Calculated properties

r2SCAN+rVV10 gives an isolated Ir adatom on Cu(100) under 1.5% biaxial compressive strain a nearest Cu neighbor distance in the transition-state geometry of the most favorable hop of 2.30 Å, a vertical distance above the clean surface's outermost atom at the saddle of the minimum-barrier hop of 1.71 Å, a q_Bader at the saddle point of the easiest hop of -0.40 e and an absolute Hirshfeld spin moment of the adatom at the saddle point of the easiest hop of 1.24 μ_B.